We ran r2SCAN on r2SCAN+rVV10 geometries on an unsupported (111) nanosheet comprising 5 cationic layers of orthorhombic Pca21-HfO₂ (c-axis polarization, 45 Å² cell, 3 H₂O added to each surface, 1 H⁺ relocated from the positively poled to the negatively poled surface) (remark: not checked against measurements) and found that its surface energy (mean of both faces, relative to the crystal and free H2O at 0 K) is 0.00 J/m², its energy relative to the bulk monoclinic (P21/c) phase and free H2O at 0 K is 60.6 meV per cation, its energy of the crystal that it was cut from relative to the bulk monoclinic (P21/c) phase is 61.7 meV per cation and its energy change from the bare film (per cell, taking up H2O, negative if favorable) is -8.443 eV.
We ran LDA on r2SCAN+rVV10 geometries on an unsupported (100) nanosheet comprising 7 cationic layers of orthorhombic Pca21-Hf₀.₅Zr₀.₅O₂ (polarization along the c axis, alternating Hf/Zr layers, bare surfaces) (remark: not checked against measurements) and found that its surface energy (mean of both faces) is 1.83 J/m², its energy relative to the bulk monoclinic (P21/c) phase is 458.7 meV per cation, its energy of the crystal that it was cut from relative to the bulk monoclinic (P21/c) phase is 43.3 meV per cation and its vacuum level at the polarization's positive face minus that at its negative face is -0.22 eV.
We ran r2SCAN on r2SCAN+rVV10 geometries on an unsupported (011) nanosheet comprising 8 cationic layers of orthorhombic Pca21-ZrO₂ (polar axis [001], adsorbates: F⁻ (positive face) and H⁺ (negative face), 1 each per 38 Å²) (remark: not checked against measurements) and found that its surface energy (mean of both faces, relative to the crystal and free HF at 0 K) is 1.00 J/m², its energy relative to the bulk monoclinic (P21/c) phase and free HF at 0 K is 343.9 meV per cation and its energy of the crystal that it was cut from relative to the bulk monoclinic (P21/c) phase is 50.0 meV per cation.